{"compound": "Ir(111), with a quarter layer of O in fcc hollows (2×2)", "system": "surface Ir atom (bonded to 9 Ir, and to Br and Ti of the adsorbate; 1.2 Å below the adsorbate-free surface's top heavy atom) beside intact adsorbed TiBr4, coverage 0.98 per nm²", "method": "RPBE ΔSCF on r²SCAN+rVV10 geometries", "remark": "its lab check passed, but had no case like this; at best metastable, as a reacted form is lower; a bond of the surface opens", "binding energy of the Ir 4f7/2 photoemission line (zero at the Fermi level, calibrated using one measured line) [eV]": 60.53, "Ir 4f7/2 core-level shift with respect to the substrate line [eV]": -0.28}